Cs4TlNp3O12 (I4/mmm)
functional: r²SCAN+U
E_hull: 47 meV per atom
crystal density: 7.53 g cm⁻³